Calculated properties

We ran hybrid DFT (HSE06) on Zr-site Ga (GaZr) in monoclinic zirconium oxide (charge +2, spin 3/2, about C1 symmetry, nucleus: Zr with 7 O at 2.02 to 2.29 Å, 2.29 Å from the atom with the most spin) (remark: a lower, rearranged state exists; the isotropic part is numerically unsure by about 3 MHz; the isotropic part lacks core polarization) and found that its ⁹¹Zr isotropic hyperfine coupling constant is 6.13 MHz.